Computed values

formula	symmetry	method	result
La2O(CN2)2	C2/c	HSE06	calculated min. direct gap 4.75 eV; calculated band gap with SOC 4.53 eV
Rb2HgBr3Cl	Immm	HSE06	calculated min. direct gap 3.03 eV; calculated band gap with SOC 1.98 eV; calculated Eg^dir (with SOC) 2.89 eV
normal spinel MnGa2O4	-	HSE06	calculated min. direct gap 3.20 eV
CuNi2(PO4)2	P2_1/c	HSE06	calculated min. direct gap 3.95 eV
silver titanium sulfide (Ag4TiS4)	I-42m	HSE06	calculated min. direct gap 2.57 eV; calculated band gap with SOC 2.15 eV
C7H5AgN2	P2_1/c	HSE06	calculated min. direct gap 4.37 eV; calculated band gap with SOC 3.99 eV
mercury uranium oxide (HgUO4)	Cmmm	HSE06	calculated min. direct gap 3.71 eV; calculated band gap with SOC 3.22 eV; calculated Eg^dir (with SOC) 3.42 eV
magnesium tin selenide (MgSnSe2)	R-3m	HSE06	calculated min. direct gap 0.93 eV; calculated band gap with SOC 0.74 eV; calculated Eg^dir (with SOC) 0.89 eV
CuGa3As2Se2	P-4m2	HSE06	calculated min. direct gap 0.97 eV; calculated band gap with SOC 0.89 eV; calculated Eg^dir (with SOC) 0.89 eV
SrTh(PO4)2	C2	HSE06	calculated min. direct gap 7.05 eV; calculated band gap with SOC 7.04 eV; calculated Eg^dir (with SOC) 7.07 eV
cesium copper oxide (Cs3Cu5O4)	P2_1/c	HSE06	calculated min. direct gap 3.10 eV; calculated band gap with SOC 3.09 eV
yttrium gold sulfide (Y3AuS6)	P-1	HSE06	calculated min. direct gap 1.62 eV; calculated band gap with SOC 1.49 eV; calculated Eg^dir (with SOC) 1.66 eV